We ran HSE06 + Boltzmann transport with a constant relaxation time on AuBe₅ (space group No. 216) (r2SCAN structure) (remark: the same calculation in r2SCAN missed its lab check on Hall coefficients for a constant mean free path) and found that its ordinary Hall coefficient for ωcτ ≪ 1 at 295 K (RH < 0 for electrons) is -1.19 ×10⁻¹⁰ m³/C. When the reaction PH3(g) → PH2* + H* (dissociative adsorption; PH2 goes to the Si atom and H to the Ge atom) at the two atoms of one dimer (bare Ge and bare Si) on bare Ge(001)-2×1 surface (2.56 nm² cell) is calculated with RPBE//r2SCAN+rVV10 (remark: r2SCAN+rVV10 missed its lab check on barriers), the activation energy with respect to the adsorbed reactant is 0.80 eV, the ETS − E(separated reactants) is 0.20 eV and the reverse activation energy is 1.34 eV. We ran LAK on r2SCAN geometries on a Ga atom (bonded to 5 O; 2.64 Å from the defect) at an O vacancy holding two H (charge +2; as one H on metal and a hydroxyl; the missing O was bonded to 4 Ga; nearest metals Ga at 1.8 Å, Ga at 2.1 Å, Ga at 2.2 Å, Ga at 2.4 Å and Ga at 3.3 Å) in amorphous Ga2O3 (remark: such values missed their lab check; a learned potential made the glass) and found that its nuclear quadrupole coupling constant C_Q of ⁷¹Ga is -15.3 MHz. We ran r2SCAN on the 180° domain wall on (010) in polar orthorhombic (Pca21) HfO₂ (with the tetragonal pattern kept and the polar layers in register, strained across the polar axis by +3% along a and 0% along b) (remark: not checked against measurements) and found that its wall energy is 278.5 mJ/m², its barrier for the whole wall to move one step, with oxygen staying in its cation tetrahedron is 125.8 mJ/m² and its polarization change across the domain wall, O staying in its cation tetrahedron is 87.3 μC/cm2.